Calculated properties

## AuAgO8Br2 [R3m], at 1.5 GPa
MACE-MPA-0+D3(BJ) (machine-learned potential) results
remark: doubtful: it relaxed to a cell whose proportions differ from the given one's by over 8%
mean atomic volume: 19 Å3/atom

## FeI2 [P-3m1]
rev-vdW-DF2 results
mean atomic volume: 30 Å3/atom